Simulation summary

| compound | system | theory | remark | binding energy E_b of the tin 3d5/2 level with respect to the vacuum level of the surface without adsorbates (calibrated to one measured line) [eV] |
|---|---|---|---|---|
| SnO2(110) (rutile), hydroxylated, with 4.7 terminal OH/nm² and 4.7 bridging OH/nm² | surface Sn atom (bonded to 5 O, and to O of the adsorbate; 1.9 Å below the adsorbate-free surface's top heavy atom) beside the adsorbed product of the step OH* + H2O2 → OOH* + H2O, coverage 0.78 per nm² | PBEsol ΔSCF on r²SCAN+rVV10 geometries | its lab check passed, but had no case like this; its calibration, in a metal, may not carry over; the product may have lower forms | 491.75 |